Calculated properties

[DFT-PBEsol] pseudomorphic Ni monolayer on Cu(111) (remark: the added element's arrangement is assumed): Ni d-band center relative to EF, topmost layer = -1.15 eV